We ran PBE on the Zn_Ir defect in Ir (sublattice concentration 1/27) and found that its substitution energy is 0.23 eV.